Computed values

- CH3CC* → CH2CC* + H* step on Al-terminated D0₂₃-ZrAl3(110): RPBE//rev-vdW-DF2 (remark: not checked against measurements) energy change of the surface reaction, each species adsorbed on its own 0.12 eV
- amorphous Ta36Ti54N10 (a-Ta36Ti54N10), liquid-quenched: PBEsol (remark: a learned potential made the glass) ρ 9.56 g/cm3